Simulation summary

Ge₂HfSi (space group #156) was studied in DFT-PBE, where its theoretical density equals 5.786 g/cm3, its ⟨d_NN⟩ equals 2.501 Å, its lattice parameter a equals 4.048 Å, its c lattice constant equals 21.35 Å and its mean distance between the hafnium site and the 4 closest atoms equals 2.640 Å.